MgYIr4 (space group F-43m) was studied in DFT-HSE06, where its calculated band gap equals 0.0 eV.